Q: What does an optimally tuned hybrid (PBE-based, with a spin-orbit correction) give for perovskite ZrBaS3?
A: The theoretical lowest direct band gap minus fundamental band gap from the optimally tuned hybrid is 0.00 eV.

Q: What does r2SCAN+U, with Tm³⁺ and U = 8 eV give for Cu3TmI3Cl3 [No. 162] (U: 8, valence: 3)?
A: The r2SCAN+U energy of the highest occupied 4f state is -8.7 eV and the r2SCAN+U energy of the lowest unoccupied 4f state is 0.80 eV.